DFT results

According to RPBE ΔSCF on r²SCAN+rVV10 geometries, a surface Ta atom (bonded to H and 5 N; 0.5 Å below the adsorbate-free surface's top heavy atom) beside reacted HI (split into I (on Ta) and H (on Ta)) on clean (100) facet of the cubic polymorph of TaN (distorted structure) (at a coverage of 0.65/nm²) (remark: its lab check passed, but had no case like this; the thin slab distorts; the surface is metastable, as it has a lower form; the slab is probably too thin, so it may be 0.4 eV off; other products may be lower) has a binding energy offset of the tantalum 4f7/2 photoemission peak from the substrate's own peak of -0.26 eV.